## the gas-phase dissociative electron attachment e⁻ + CrO2(OEt)2 → CrO(OEt)2⁻ + O
PBE0-D3(BJ)//ωB97X-D3(BJ) results
remark: not checked against measurements; the double hybrid and the other functionals disagree
thermodynamic energy threshold E_thr at 0 K: 2.55 eV

## clean (001) surface of monoclinic ZrO2, ordered monolayer of the phosphonic acid C6H7O3P (R-PO(OH)2 → RPO3H* + H*, R = phenyl, H* on a surface anion)
BEEF-vdW on rev-vdW-DF2 geometries results
remark: not checked against measurements; the surface may rebuild to a lower form; a small difference, which magnifies errors; at one density or more, includes a rearrangement of the surface; at one density or more, protons moved, so the layer isn't quite the equation's product
grafting energy per additional molecule between grafting densities of 2.48 and 3.73 nm⁻² (negative = favourable): -2.0 eV

## (0001) surface of β-Si3N4 covered with NH2 (6.0 nm⁻²) and NH (6.0 nm⁻²), reaction N-H* + AlH3(NEtMe2) → N-AlH2(NEtMe2)* + H2 (first ligand exchange), slab area 1.50 nm² per cell
rev-vdW-DF2//r2SCAN+rVV10 results
remark: not checked against measurements; includes a rearrangement after desorption
desorption energy of the gaseous byproduct: -0.28 eV

## alpha-Ga2O3 in R-3c, interstitial Au
r2SCAN meta-GGA results
distance between Au and its nearest neighbor O in the +1 charge state: 2.12 Å
distance between Au and its nearest neighbor Ga in the -1 charge state: 2.31 Å

## copper dialuminide (CuAl2) in #140, randomly distributed substitutional Sb on Al sites, defect-to-lattice-site ratio 11.9:100, corresponding to 18% of the aluminum positions
DFT (PBEsol) results
remark: not fully relaxed
density: 5.38 g/cm3
volumetric strain with respect to the ideal crystal with an equal number of sites (error bar of at least 0.5 percentage points): 7.6 %

## a-InGaZnO4 (cooling rate 3 K/ps), O atom (neighbours Ga at 1.84 Å (which has 4 O), Ga at 1.88 Å (4 O), In at 2.09 Å (6 O)), undefected host, quenched structure no. 7, broadening width 1 eV, energies corrected to reproduce the experimental peak in ZnO
r2SCAN with half a core hole results
remark: such values missed their lab check; a learned potential made the glass
O K-edge onset energy (σ = 0.25 Mb): 532.86 eV
O K-edge absorption centroid position in the 528–548 eV window: 539.14 eV
O K-edge XANES peak energy (peak 1 of 3): 536.0 eV
absorption peak position E_peak at the O K edge (peak 2 of 3): 544.4 eV
E_peak (O K-edge absorption, peak 3 of 3): 546.8 eV

## amorphous In-Ga-Zn oxide (In:Ga:Zn = 4:1:1), O atom (of a hydroxyl; neighbours In at 2.20 Å (which has 6 O), In at 2.32 Å (6 O); H at 0.980 Å; 0.98 Å from the defect) at interstitial H (charge -1; as a hydroxyl; nearest metals In at 2.5 Å, In at 2.7 Å, In at 2.8 Å, In at 3.2 Å and In at 3.3 Å)
r2SCAN meta-GGA results
remark: such values missed their lab check; a learned potential made the glass; metals trap two of the electrons, and in HSE06 such forms are almost never as stable as charge +1; includes a lasting rearrangement of the glass
¹⁷O quadrupole coupling C_Q (eQV_zz/h): 6.22 MHz
quadrupole asymmetry parameter η: 0.62

## amorphous In-Ga oxide (In:Ga = 3:1), O atom (bonded to 3 In and 1 Ga at 1.93 to 2.24 Å), defect-free, quenched sample 5
r2SCAN meta-GGA results
remark: such values missed their lab check; a learned potential made the glass
¹⁷O quadrupole coupling C_Q (eQV_zz/h): 2.44 MHz
quadrupole asymmetry parameter η: 0.16

## copper at the Σ5 (310)[001] symmetric tilt grain boundary in bcc tantalum, Ta substitutional site, 3.2 Å off the boundary plane, 1 solute/1.04 nm²
r2SCAN meta-GGA results
remark: this method missed its lab check
segregation energy ΔE_seg from a bulk Ta substitutional site (negative if bound): -0.30 eV

## β-carborundum, substitutional Zn on the Si site, 3C polytype, charge +1, spin 3/2, about Td symmetry, nucleus: Si with 4 C at 1.87 to 1.89 Å, 1.87 Å from the atom with the most spin, mean of 12 alike
PBEsol on HSE06 geometries results
spin density integrated over the atom's Voronoi cell: 0.012 electrons

## Cl-substituted anatase TiO2 (I41/amd) ([Cl] = 4.6×10²⁰ cm⁻³, 0.781% of O sites), neutral dopants repeated periodically, r2SCAN lattice constants of the undoped host, site symmetry m (Cs), SOC neglected
TASK on r2SCAN geometries results
remark: not checked against measurements; another form is close in energy, and other methods may prefer it
doped-to-undoped band velocity ratio at the Fermi surface, corrected for supercell band folding: 0.96
spectral weight of the band crossing EF after unfolding: 96 %
contribution of chlorine orbitals to the band on the Fermi surface (FS): 0.0 %
replaced-atom character of the undoped band at the Fermi surface: 0.0 %

## α-quartz SiO2(10-10) with 7.6 vicinal silanols per nm², band of the bend of OH bonded to Si (mixed with the Si-O stretch of OH bonded to Si; the higher in wavenumber of 2 such; one mode per cell) at the reacting site after the step O-H* + HfCl4 → O-HfCl3* + HCl, 1.3 nm² cell
r2SCAN+rVV10 results
remark: such values missed their lab check in r2SCAN+rVV10; the product may have lower forms
vibrational frequency in the harmonic approximation: 1072 cm-1
harmonic frequency of the deuterated isotopologue (D replacing H): 793 cm-1

## aqueous cleavage of the Si-N bond of SiCl(OH)2-NHSiH3 (a cluster model of nitride with leftover Cl) by two HF, microsolvated by 3 additional H2O, c(preassociated etchant) = 1 mol/L, associative path
PBE0-D3(BJ)/SMD//B3LYP-D4 results
remark: this method missed its lab check; the change with temperature is unreliable; ωB97M-V's Si-N barriers are far below those from measured etch rates
log10 k (Eyring, per bond, k in s⁻¹, 80 °C, 1 M preassociated etchant): 3.4

## the reaction Sc(Me-amd)Cp2* → ScCp2* + Me-amd* on Al/Sc-terminated Al3Sc(111) precovered with 6.9 CH3 per nm², 2.03 nm² cell, Me-amd: N,N'-dimethylacetamidinate
optB88-vdW//rev-vdW-DF2 results
remark: the same calculation in rev-vdW-DF2 missed its lab check on clean surfaces' barriers; the layer rearranges into a higher form than its reference, and a lower one may exist; DFT didn't follow the whole path
Ea from the adsorbed reactant: 2.80 eV
saddle-point energy with respect to the gaseous reactant: 1.87 eV

## bare p(2×2) buckled-dimer (100) surface of silicon modified by adding 6.8 HF per square nanometer, recoil ejection of H from the surface, single trajectory, H bonded to 1 surface Si atom and 1.88 Å lower than the highest atom, given 3.729 eV of kinetic energy along the outward normal, 1.18 nm² supercell, T = 0 K
r2SCAN molecular dynamics results
force pulling the H atom back toward the surface at 42.91 fs: -0.01 eV/Å
force pulling the H atom back toward the surface at 53.41 fs: 0.00 eV/Å
force pulling the H atom back toward the surface at 62.41 fs: 0.01 eV/Å

## Ge(110), with one F on each top Ge atom, etch step (*Ge)GeF3 + Br(g) → *Ge• + GeBrF3(g) (Br• breaking the last Ge-Ge back bond; once the site has reacted with 2 F2), 1.36 nm² cell
HSE06-D3(BJ)//r2SCAN+rVV10 with a ωB97M-V cluster correction results
remark: not checked against measurements; other bonds change too; without the halogen atom's spin-orbit coupling
energy of the separated products relative to the separated reactants: -1.51 eV
reaction energy from the separated reactants to the adsorbed products, before desorption: -2.00 eV